* ligand-exchange pathway from TaCl₅ + AlI₃ to TaCl₄I + AlClI₂ in the gas phase: collision-limit rate theory on PBE0-D3(BJ)//ωB97X-D3(BJ) (remark: not checked against measurements; no saddle was found, and the real rate may be far lower) log10 k∞ at 100 °C (upper limit, k∞ in cm³ molecule⁻¹ s⁻¹) -10.0, log10 k∞ at 200 °C (upper limit, k∞ in cm³ molecule⁻¹ s⁻¹) -9.9, log10 k∞ at 300 °C (upper limit, k∞ in cm³ molecule⁻¹ s⁻¹) -9.8, log10 k∞ at 400 °C (upper limit, k∞ in cm³ molecule⁻¹ s⁻¹) -9.8
* InGaZnO₄ (P2/m, #10), N_{O}–Li_{Zn}, chemically ordered cations, lowest-energy relaxed structure in each charge state: HSE06 (remark: the pair may not be bound; not checked against measurements) relaxation volume ΔV_rel of the -2 charge state, Fermi energy at the valence band edge -2.1 Å³, ΔV_rel (q = -2, EF = EC) -9.5 Å³, dΔE_f/dε for (001) in-plane biaxial strain (positive in tension), q = -2, εF = 0 at the VBM -135 meV/%, strain coefficient of the formation energy for uniaxial stress along [100], tension positive, charge state q = -2, EF = VBM -21 meV/%
* Al₀.₇₅Sc₀.₂₅N:P (wurtzite, 8.33% of anion sites substituted), zero stress, one Al₃₆Sc₁₂P₄N₄₄ special quasirandom structure (SQS): r2SCAN+rVV10 mass per unit volume 3.297 g/cm3, effective frequency of polar phonons polarized perpendicular to c 585 1/cm, effective polar phonon frequency along the c axis 467 1/cm
* Si₂H₆ on the bare CoSi₂(111) surface, terminated by a complete Si-Co-Si trilayer, coverage 0.91 per nm², reacted: split into SiH3 (on Co) and SiH3 (on Co and Si), 1 Si-Si bond opened: vdW-DF2 (remark: not checked against measurements; other products may be lower) adsorption energy with surface reaction, referenced to the gas-phase molecule (exothermic negative) -0.54 eV
* In-Ga-Zn oxide (amorphous, 3:2:1 metal atomic ratio), O vacancy (charge +1; the missing O was bonded to 3 In and 1 Ga; nearest metals In at 1.6 Å, Ga at 2.0 Å, In at 2.5 Å, In at 2.7 Å and Zn at 3.3 Å): HSE06 (remark: not checked against measurements; a learned potential made the glass; it may ionize in a larger cell) excess energy over the mean of the next higher and next lower charge states (positive means never the ground state) 0.53 eV
* OH-terminated m-HfO₂(1̄11) (terminal OH: 2.3 nm⁻², bridging OH: 2.3 nm⁻²), surface O atom (bonded to 2 Hf, and to Hf of the adsorbate; 0.6 Å below the adsorbate-free surface's top heavy atom; one of 2 alike) beside the adsorbed product of the step O-H* + (O)2Hf(C5H5)(NMe2)* → (O)3Hf(C5H5)* + HNMe2 (earlier: HfCp(NMe2)3 binds at O-H and loses NMe2 as HNMe2, then the grafted group loses NMe2 as HNMe2 to another O-H), at a coverage of 0.76/nm²: HSE06 ΔSCF on r2SCAN+rVV10 geometries (remark: its lab check passed, but had no case like this; the product may have lower forms) O 1s binding energy (referenced to the vacuum level of the adsorbate-free surface, calibrated to one measured line) 535.66 eV, O 1s core-level shift with respect to the substrate line 0.46 eV
* pair of neutral Be and Sn atoms in vacuum, lowest electronic state found, relative to the separated-atom limit: scalar-relativistic ωB97M-V (remark: not checked against measurements) E_int at R = 0.4 Å 812.6 eV, E_int at R = 0.45 Å 601.5 eV, E_int at R = 0.5 Å 458.7 eV, E_int at R = 0.6 Å 275.1 eV, E_int at R = 0.7 Å 165.5 eV, E_int at R = 0.8 Å 102.2 eV
* H atom transfer from adsorbed CH₂CHC to the Al-terminated Al₃Ti(110) surface, leaving CH₂CC*: rev-vdW-DF2 (remark: not checked against measurements) energy change of the surface reaction, each species adsorbed on its own 0.50 eV
* hydrogen-passivated Si₀.₅Ge₀.₅(100)-2×1 surface (one H on each dimer atom), Al atom (bonded to H and 3 Cl) of intact adsorbed AlCl3, at a coverage of 0.82/nm²: r2SCAN ΔSCF on r2SCAN+rVV10 geometries (remark: not checked against measurements; one random arrangement of the alloy) Al 2p3/2 chemical shift referenced to the aluminum atom bonded to 3 Cl in the free AlCl₃ molecule -3.00 eV, initial-state contribution to the Al 2p3/2 core-level shift relative to Al bonded to 3 Cl in gas-phase AlCl₃ -1.13 eV, final-state effect on the Al 2p3/2 core-electron binding energy shift from Al bonded to 3 Cl in gaseous AlCl₃ -1.87 eV
* reaction Rh(cod)(Cp)* → Rh(cyclo[CCHCHCHCH])(cod)* + H* on Rh(111) precovered with 5.1 O per nm², 1.57 nm² cell, cod: 1,5-cyclooctadiene: r2SCAN+rVV10//rev-vdW-DF2 (remark: the same calculation in rev-vdW-DF2 missed its lab check on clean surfaces' barriers; the barrier may be too high, as the path starts above the reactants' lowest state; any barrier to entering the layer is left out; the slab's lower magnetic state isn't used) transition-state energy referenced to the vapour-phase reactant -1.27 eV
* low quartz (SiO₂), Hᵢ–Sn_{Si}, charge 0, spin 1/2, about C1 symmetry, nucleus: H with 1 O at 0.97 Å, part of the defect, 2.72 Å from the atom with the most spin: PBEsol on HSE06 geometries A_iso(¹H) 0.31 MHz, electron–nuclear dipolar coupling A_dip of ¹H (A∥ = A_iso + 2A_dip) 1.56 MHz, Voronoi atomic spin population ρ 0.002 electrons
* NiF2(110), reaction Ni* + F* + HCl(g) → NiCl* + HF(g) at a top Ni atom (originally bonded to 5 F), 1.20 nm² cell: r2SCAN+rVV10 (remark: not checked against measurements; a state may be metastable) energy of reaction for ligand uptake 0.00 eV
* non-polar orthorhombic (Pbcn) HfO2 with N on 3.12% of the anion sites and compensating vacancies on 1.56% of the O sites, unstrained Hf₃₂O₆₁N₂ supercell: r2SCAN+rVV10 (remark: not checked against measurements) E − E_Pca2_1 94.7 meV per formula unit
* gas-phase dissociative electron attachment e⁻ + VO(OMe)3 → VO(OMe)2⁻ + OCH3: PBE0-D3(BJ)//ωB97X-D3(BJ) (remark: not checked against measurements) 0 K thermochemical limit for the reaction 2.26 eV
* gas-phase reaction ZrCl4(NCMe) → ZrCl4 + MeCN, NCMe: acetonitrile: r2SCAN-D4//PBE0-D3(BJ) (remark: not checked against measurements) bond strength as the dissociation enthalpy at T = 298 K 65.7 kJ mol⁻¹
* reaction RuO(Cp)* → Ru(Cp)* + O* on Ru(0001): rev-vdW-DF2 (remark: this method missed its lab check) activation energy from the adsorbed reactant 0.15 eV
* gaseous Mo(NtBu)(OH)2⁺, doublet, cation of: (tert-butylimido)dihydroxomolybdenum: ωB97X-D3(BJ) zero-point energy EZP 4.195 eV
* reaction TiCp(NH)Cl* → Ti(HCl)CpN* on N/Ti-terminated TiN(100): harmonic transition-state theory on RPBE//rev-vdW-DF2 (remark: probably too high; only an estimate, as no saddle converged) lg(k_fwd/s⁻¹) at 200 °C -42.5, lg(k_fwd/s⁻¹) at 300 °C -32.1, lg(k_fwd/s⁻¹) at 400 °C -24.7
* clean Si(100)-p(2×2) with buckled dimers, N atom (bonded to 2 C and Ta, and to Si of the surface; N-C 1.49 to 1.50 Å, N-Ta 2.18 Å, N-surface Si 2.00 Å) of intact adsorbed Ta(NMe2)5, at a coverage of 0.85/nm²: r2SCAN ΔSCF on r2SCAN+rVV10 geometries (remark: not checked against measurements; partly dissociated, with a bond stretched by over 18%; at best metastable, as a reacted form is lower) core-level N 1s binding-energy shift (relative to N bonded to 2 C and Ta in gaseous Ta(NMe2)5, 1.45, 1.45 and 1.98 Å from its heavy neighbours) 2.16 eV, initial-state part of the N 1s shift (relative to N bonded to 2 C and Ta in gaseous Ta(NMe2)5, 1.45, 1.45 and 1.98 Å from its heavy neighbours) 3.87 eV, final-state (screening) part of the N 1s shift (relative to N bonded to 2 C and Ta in gaseous Ta(NMe2)5, 1.45, 1.45 and 1.98 Å from its heavy neighbours) -1.71 eV
* Hf(NH₂)Cl₂(ads) → Hf(NH₂)Cl(ads) + Cl(ads) on HfN(100) with mixed Hf/N termination: harmonic transition-state theory on RPBE//rev-vdW-DF2 (remark: the program warned about an electronic state) log10 of the reverse rate coefficient in s⁻¹ per surface site at 300 °C, for unit coverages of the reacting species 7.5
* clean Cu(111) surface after uptake of 13.7 F atoms/nm², reaction HF(g) → F(surface) + 1/2 H2(g), lateral cell area of 0.66 nm²: RPBE//r2SCAN+rVV10 (remark: r2SCAN+rVV10 missed its lab check; a rebuilt layer, which a real surface needn't reach) mean ΔE_rxn from zero up to this coverage 0.42 eV
* amorphous Al2O3 with 7.2 OH per nm², reaction AlMe3 → AlMe2* + Me* (AlMe3 = trimethylaluminium) at a full inhibitor layer of bis(dimethylamino)dimethylsilane (bound by SiMe2(NMe2)2 + H* → SiC4H12N* + C2H7N; 1.8 per nm²), 1.11 nm² cell, gas at 10 Pa: transition-state theory on rev-vdW-DF2//r2SCAN+rVV10 (remark: not checked against measurements; from a constrained structure, not a true saddle; one patch of a glass that a learned potential made; the product can fall back, so it assumes a further step that takes 1 s; the slab has a lower form; the true top may be higher; with estimated vibrations) log10 of the site-normalised net rate (s⁻¹) at 150 °C, parallel reactions not considered -11.1, log10 of the site-normalised net rate (s⁻¹) at 250 °C, parallel reactions not considered -10.5, log10 of the site-normalised net rate (s⁻¹) at 350 °C, parallel reactions not considered -11.3
* 3-layer stack of GaS in AbbA CaaC AbbA stacking, site order: bottom to top, uppercase = anion: LDA (remark: not checked against measurements) energy of the valence band top measured from the vacuum level above -5.902 eV, conduction band edge with respect to the vacuum level above the slab -4.176 eV
* N(CH₃)₂-covered Al-terminated θ-CuAl₂(001), simulation cell of 1.46 nm² in the surface plane: rev-vdW-DF2 (remark: not checked against measurements) adlayer energy of formation normalized per adsorbate, 0.7 adsorbates per nm², reference gases CH₄, NH₃ and H₂ 0.85 eV, adlayer energy of formation normalized per adsorbate, 1.4 adsorbates per nm², reference gases CH₄, NH₃ and H₂ 0.87 eV, adlayer energy of formation normalized per adsorbate, 2.1 adsorbates per nm², reference gases CH₄, NH₃ and H₂ 0.87 eV, adlayer energy of formation normalized per adsorbate, 2.7 adsorbates per nm², reference gases CH₄, NH₃ and H₂ 0.91 eV, adlayer energy of formation normalized per adsorbate, 3.4 adsorbates per nm², reference gases CH₄, NH₃ and H₂ 0.92 eV, adlayer energy of formation normalized per adsorbate, 4.1 adsorbates per nm², reference gases CH₄, NH₃ and H₂ 0.95 eV